Simulation summary

Crystal & System & Method & Remark & Result \\
\hline
non-crystalline InGaZnO$_{4}$ formed by cooling at 3 kelvin per picosecond & Ga atom (bonded to 5 O; 3.75 Å from the defect) at an O vacancy with one H 2.2 Å away (charge -1; as H on metal; the missing O was bonded to 2 Ga and 1 Zn; the metals nearest to the vacant site are Ga at 1.6 Å, Ga at 1.6 Å, Zn at 2.1 Å, Ga at 3.2 Å and Zn at 3.4 Å) & DFT-r2SCAN & such values missed their lab check; a learned potential made the glass; metals trap two of the electrons, and in HSE06 such forms are almost never as stable as charge +1; the sign means little, as η is near 1 & quadrupole coupling C_Q of ⁷¹Ga 10.8 MHz; field-gradient asymmetry η 0.96 \\
zinc blende ZnSe & P incorporated on the Zn sublattice ($\mathrm{P_{Zn}}$), [defect] = 1×10²⁰ cm⁻³, q = +1, ignoring scattering from mobile carriers & HSE06 (partly with r²SCAN force constants) + T-matrix and Boltzmann transport & the same calculation in r2SCAN missed its lab check on dopants that give free carriers; the defect's scattering is probably a little low; from a small supercell, whose images affect the defect strongly; rough, as an atom is too loosely held to be harmonic & lattice thermal conductivity at 300 K (free paths limited by boundaries to 20 nm) 3.00 W/(m K); lattice thermal conductivity at 300 K (free paths limited by boundaries to 100 nm) 4.63 W/(m K); lattice thermal conductivity at 300 K (free paths limited by boundaries to 1000 nm) 5.81 W/(m K) \\